First-principles data

At the PET-OMAD-S+D3(BJ) (machine-learned potential) level, a neutral S-on-Se antisite in Ga4Te2SeS in P3m1 (32-atom cell, from the pure elements) shows an E_f of -0.30 eV.
According to MACE-MPA-0 (machine-learned potential), a neutral vacancy on the indium sublattice (V_In) in InGaO3 II (supercell size: 30 atoms, reference: pure elements) has an E_f of 7.89 eV.